| compound | space group | system | functional | calculated band gap Eg [eV] |
|---|---|---|---|---|
| sodium rhenate(VII) (NaReO4) | I4_1/a | (001) slab, 8.7 Å film | r²SCAN | 3.87 |
| Zr2Se3S3 | Pm | atomically thin sheet, 1 layer | LDA | 0.37 |
| Sc2GaN3 | Cmc2_1 | - | HSE03 | 1.92 |
| sodium thallide (NaTl) | - | (110)-oriented slab, about 8 Å thick, with Cd for the outermost Na | LDA | 0.00 |